Calculated properties

D0a TaNi3, (100) face, 8.5 Å film by DFT (LDA) => DOS within ~0.2 eV of EF 0.709 states/eV per atom
GaAl2BP4 (Pm), As_{P} (site 6 of 8), 1 in 16 by PBE0@PBE => calculated maximum bandgap in the neighbourhood of the Fermi energy 2.220 eV, calculated E_LUMO − E_HOMO 2.220 eV
WMoS2Se2 (Pm), isolated sheet, 3 layers by DFT (LDA) => electron affinity χ 4.36 eV
In2NAs (P3m1), (11-20) face, 7.7 Å film by DFT-PBEsol => electron affinity χ 4.56 eV